When the PtNiSi2 (010) surface (Pmc21) (film thickness 5.9 Å) is calculated with DFT-PBE, the average nearest-neighbor distance is 2.323 Å, the film thickness t from the outermost nuclear positions is 4.596 Å and the shortest interatomic distance is 2.299 Å.